Q: What does r2SCAN+rVV10 give for C8H7BrN4 in Pca21?
A: The calculated minimum direct band gap is 3.70 eV.

Task: estimate the DFT-r2SCAN result for GaPtSr in P63/mmc, hexagonal.
Answer: heat of formation -0.90 eV per atom